Simulation summary

- boron nitride in P-6m2, sheet, 4-layer-thick film: GGA-PBEsol (remark: doubtful: it includes the strain energy of another functional's geometry) energy of cleavage 0.03 J m-2
- gallium antimonide, (110) film, thickness ≈ 9 Å: HSE06@PBE calculated E_gap 1.04 eV
- Ge₂N₂O in Cmc2₁: vdW-DF-C09 calculated maximum bandgap in the neighbourhood of the Fermi energy 2.396 eV, calculated E_LUMO − E_HOMO 2.396 eV
- Ba3TiO5 in I4/mcm, neutral O vacancy (6-fold site), 36-atom cell: LDA+U calculated maximum bandgap in the neighbourhood of the Fermi energy 1.294 eV, calculated E_LUMO − E_HOMO 0.980 eV